First-principles data

Calculations on SrRh2SiGe (P4/nmm) with r²SCAN yield an energy relative to the Cm structure of 91.53 meV/atom.